Simulation summary

According to DFT-PBEsol, PtPd2Te3Se3 [P3m1] has a heat of formation of -0.4 eV/atom. According to DFT-PBEsol, Al2Cu2AgPt3 [Pmmm] has a heat of formation of -0.6 eV/atom. At the optB88-vdW level, Cu8Ni2RhRu [I4/mmm] (remark: doubtful: it includes the strain energy of another functional's geometry) shows a heat of formation of 0.1 eV/atom. At the DFT-PBEsol level, Cu12W [Im-3] shows a heat of formation of 0.3 eV/atom.